At the r2SCAN+rVV10 level, one NH3 molecule in GeSe2 glass (transition state at a single cell's bottleneck: centre to nearest atom of the empty glass 2.56 Å, shortest guest–glass separation H···Se 2.45 Å) (remark: a learned potential made the glass; a lower path may be missing) shows a harmonic wavenumber of the guest with the glass held still (highest mode) of 3470 cm-1, a harmonic wavenumber of the guest with the glass held still (2nd highest mode) of 3440 cm-1, a harmonic wavenumber of the guest with the glass held still (3rd highest mode) of 3340 cm-1, a harmonic wavenumber of the guest with the glass held still (4th highest mode) of 1610 cm-1, a harmonic wavenumber of the guest with the glass held still (5th highest mode) of 1600 cm-1 and a harmonic wavenumber of the guest with the glass held still (6th highest mode) of 1190 cm-1.